| Formula | Space group | Case | Functional | Remark | Result |
|---|---|---|---|---|---|
| CsBrCl2 | P63/mmc | +2% biaxial strain in the (0001) plane | DFT-HSE06 | doubtful | hole mass (harmonic mean over directions) 2.485 m_e |
| orthorhombic Zr<sub>2</sub>Ti<sub>4</sub>GeAs<sub>2</sub> | No. 38 | at 1.5 GPa | DFT-PBEsol | - | volume 17.0 Å³/atom |
| tetragonal Ba<sub>2</sub>OsN<sub>2</sub> (barium osmium nitride) | No. 139 | - | DFT-r2SCAN | - | bulk modulus 64 GPa |
| WMo2S2Se4 | Cm | -1.2% biaxial strain in the (001) plane | HSE06+D3 | - | calculated smallest direct gap 1.973 eV; energy relative to the unstrained cell 2.425 meV/atom; mean in-plane stress, positive in tension -1.591 GPa |
| triclinic C<sub>4</sub>Cl<sub>4</sub>S<sub>3</sub> | No. 2 | at 1.5 GPa | GLLB-SC | - | hole mass (harmonic mean over directions) 4.736 m_e |
| tetragonal PdIn<sub>5</sub> intermetallic | No. 123 | +1.5% uniaxial strain along [110], other dimensions held | DFT-HSE06 | - | density of states within about 0.2 eV of the Fermi level 0.367 states/eV per atom |
| trigonal Ni<sub>2</sub>AuCuIn<sub>2</sub> intermetallic | No. 156 | - | MACE-MPA-0 (machine-learned potential) | - | energy of formation -0.03 eV/atom |
| tetragonal Mo<sub>2</sub>Al<sub>3</sub> intermetallic | No. 139 | -2.4% biaxial strain in the (001) plane | DFT-HSE06 | - | density of states within about 0.2 eV of the Fermi level 0.358 states/eV per atom; mean in-plane stress, positive in tension -7.659 GPa |
| orthorhombic Fe<sub>2</sub>Co<sub>3</sub>Pt<sub>2</sub>Ni intermetallic | No. 38 | - | DFT-r2SCAN | - | calculated band gap 0.00 eV |
| hexagonal Pb<sub>3</sub>Si<sub>3</sub>N<sub>8</sub> | No. 174 | +1.6% biaxial strain in the (0001) plane | DFT-PBEsol | - | volume 14.1 Å³/atom |
| Fe7Pt | Pmmm | on the lattice of Fe7Ni | DFT-PBEsol | - | density of states within about 0.2 eV of the Fermi level 1.081 states/eV per atom; spin polarisation near the Fermi level 5.71 %; shear modulus (Hill average) 100.9 GPa; Young's modulus (Hill average) 267.5 GPa; largest spin moment on one atom 2.544 μB; Poisson's ratio (Hill average) 0.326 |
| tetragonal TiCoAgAl intermetallic | No. 119 | - | DFT-HSE06 | - | energy of formation 0.16 eV/atom |
| monoclinic Pt<sub>2</sub>SnGeSe<sub>2</sub> | No. 4 | -3% biaxial strain in the (001) plane | Hartree-Fock | - | calculated band gap 6.17 eV |
| cubic TiPd<sub>7</sub> intermetallic | No. 225 | at 3 GPa | GFN1-xTB (tight binding) | - | bulk modulus 160 GPa |
| SrCa3Ru2Ga2 | Cm | +2.25% shear strain between [010] and [100] | PET-OMAD-S (machine-learned potential) | - | energy relative to the unstrained cell 0.879 meV/atom; shear stress 0.401 GPa |
| tetragonal Ta<sub>5</sub>Mn<sub>4</sub>Ni intermetallic | No. 123 | - | MACE-MPA-0 (machine-learned potential) | - | shear modulus (Hill average) 89.22 GPa; Young's modulus (Hill average) 237.1 GPa; elastic constant C11 389.8 GPa; elastic constant C12 168.5 GPa; elastic constant C13 170.6 GPa; elastic constant C33 295.7 GPa |